First-principles data

crystal, space group, system, method, isomer shift at Ru nuclei with respect to a metallic Ru absorber [mm/s], Ru quadrupole interaction eQV_zz [mm/s], electric field gradient V_zz at Ru [×10²¹ V/m²], asymmetry parameter of the electric field gradient at Ru
orthorhombic Ni4RuW, Cmmm, 99Ru Mössbauer effect, DFT-r2SCAN, 0.06, -0.17, -2.22, 0.05
tetragonal NRuSr2Zn, P4/mmm, 99Ru Mössbauer effect, DFT-r2SCAN, -0.01, -1.54, -19.9, 0.00
tetragonal Rh2RuY3, P4/mmm, 99Ru Mössbauer effect, DFT-r2SCAN, -0.18, 0.19, 2.48, 0.00